DFT results

crystal, case, theory, remark, result
interstitial C near the interface of SiO2 on the polar faces of 4H-SiC, "2.1 Å into the amorphous SiO2 from interface 1, the Si face, (0001), of 4H-SiC against SiO2, bonded to 1 O at charge +2, bonded to 1 H + 1 O + 1 Si at charge -1", TASK, one site in one model; shallow levels aren't counted; the defect moves or rebonds away from this site; its depth differs with its charge, trap charge state in equilibrium with EF at Ev of 4H-SiC 2 e
interstitial H near the interface of Al2O3 on 4H-SiC(0001), "2.5 Å into the 4H-SiC from interface 1, the Si face, (0001), of 4H-SiC against Al2O3, bonded to 1 C + 1 Si at charge +1, bonded to 3 Si at charge -1", HISS, one site in one model; shallow levels aren't counted; its depth differs with its charge, "trap charge state in equilibrium with EF at Ev of 4H-SiC 1 e; q(EF = EC), 4H-SiC -1 e"